Computed values

When tetragonal (P42/nmc) ZrO2:Al with Al at a cation-site fraction of 6.25% and compensating V_O at an O-site fraction of 1.56% (epitaxial constraint: polar phase (001), biaxial strain -2%, orientation of lowest energy for this phase, 1 SQS, Zr30Al2O63) is calculated with GGA-PBEsol (remark: the same calculation in r2SCAN+rVV10 missed its lab check), the ⟨ε^S⟩, static relative permittivity is 36.3, the out-of-plane static permittivity at fixed strain, fourfold axis in plane is 45.9, the smallest principal value of εr^S (static) is 20.9, the ε2^S (static, ε1^S ≤ ε2^S ≤ ε3^S, principal values) is 42.0 and the highest principal static relative permittivity at constant strain is 46.1.

When perovskite SrTiO3 with 1 In for Ti and 1 Ta for Ti in 8 formula units (lowest arrangement found, stress-free, space group Cm, pseudocubic axes a ≤ b ≤ c, single domain at 0 K and fixed strain) is calculated with LDA (remark: the same calculation in r2SCAN+rVV10 missed its lab check; a very soft mode makes the permittivity uncertain along one axis; functionals give different space groups; the cell is polar, so this may be a frozen ferroelectric's response; omits the quantum motion that keeps real SrTiO3 non-polar), the isotropic average of the static dielectric tensor is 401, the total (electronic + ionic) dielectric constant along a is 77.4, the static relative permittivity along the b axis is 560 and the static εr along c is 560.

When P21/c Hf0.5Zr0.5O2 with 3.12% of the cations replaced by Zn, charge-balanced by O vacancies at 1.56% site concentration (epitaxial constraint: polar phase (111), biaxial strain 0%, orientation of lowest energy for this phase, 1 SQS, Zr16Hf15ZnO63) is calculated with r²SCAN+rVV10 (remark: not checked against measurements; the monoclinic phase is strongly distorted), the ⟨ε^S⟩, static relative permittivity is 28.6, the low-frequency clamped dielectric constant normal to the film, long axis at about 55° and twofold axis at about 55° to the normal, normal within its acute angle is 22.7, the ε∞ (mean) is 4.69, the smallest principal value of εr^S (static) is 16.7, the ε2^S (static, ε1^S ≤ ε2^S ≤ ε3^S, principal values) is 23.8 and the highest principal static relative permittivity at constant strain is 45.4.

When Ti-doped tetragonal Hf0.5Zr0.5O2 (P42/nmc) with 12.5% of the cation sites substituted (epitaxial constraint: polar phase (111), biaxial strain 0%, orientation of lowest energy for this phase, 1 SQS, Hf14Zr14Ti4O64) is calculated with r²SCAN+rVV10 (remark: this method missed its lab check; the tetragonal cell is distorted, and is tetragonal only on average), the ⟨ε^S⟩, static relative permittivity is 54.7, the out-of-plane static permittivity at fixed strain, fourfold axis about 55° from the film normal is 63.4, the smallest principal value of εr^S (static) is 19.3, the ε2^S (static, ε1^S ≤ ε2^S ≤ ε3^S, principal values) is 50.0 and the highest principal static relative permittivity at constant strain is 94.7.

When rutile-type TiO2 with 1 Sn substituted for Ti per 8 formula units (single-domain (110) film, -2% epitaxial strain, C2/m phase, parent rutile axes a ≤ b, T = 0 K, fixed strain) is calculated with LDA (remark: the same calculation in r2SCAN+rVV10 missed its lab check; undoped rutile TiO2 comes out much too soft), the isotropic average of the static dielectric tensor is 73.3, the static εr perpendicular to the film surface is 98.4, the total (electronic + ionic) dielectric constant along a is 76.7, the static relative permittivity along the b axis is 76.7 and the static εr along c is 66.6.

We ran GGA-PBEsol on Al,Nb-codoped polar orthorhombic HfO2 (Pca2₁) with 3.12% Al and 3.12% Nb on the cation sites (fully relaxed, single Hf30AlNbO64 SQS) and found that its ⟨ε^S⟩, static relative permittivity is 23.1, its κ along the long axis a (static, fixed strain) is 20.3, its low-frequency dielectric constant along [010], clamped cell is 25.5 and its polar-axis (c) static dielectric constant, strain-clamped is 23.5.

We ran r²SCAN+rVV10 on ZrO2:Zn (Pca2₁, 3.12% cation-site substitution, 1.56% of O sites vacant for charge balance) ((111) film, -2% biaxial strain, one Zr31ZnO63 SQS) (remark: not checked against measurements) and found that its ⟨ε^S⟩, static relative permittivity is 24.4, its through-thickness static dielectric constant at fixed strain is 25.6, its ε∞ (mean) is 5.02, its κ along the long axis a (static, fixed strain) is 20.3, its low-frequency dielectric constant along [010], clamped cell is 24.7 and its polar-axis (c) static dielectric constant, strain-clamped is 28.1.

We ran GGA-PBEsol on perovskite SrTiO3:Ca (4 Ca_Sr per 8 f.u.) (one quasi-random cell, (110) film clamped to the lattice of SrRuO3, space group P1, pseudocubic axes a ≤ b, single domain at 0 K and fixed strain) (remark: the same calculation in r2SCAN+rVV10 missed its lab check; the perovskite cell's tilts and polarity may come from its cation order; a very soft mode makes the permittivity uncertain normal to the film; functionals give different space groups; for one orientation of the dopants; the cell is polar, so this may be a frozen ferroelectric's response; omits the quantum motion that keeps real SrTiO3 non-polar) and found that its isotropic average of the static dielectric tensor is 319, its static εr perpendicular to the film surface is 139, its total (electronic + ionic) dielectric constant along a is 231, its static relative permittivity along the b axis is 42.2 and its static εr along c is 680.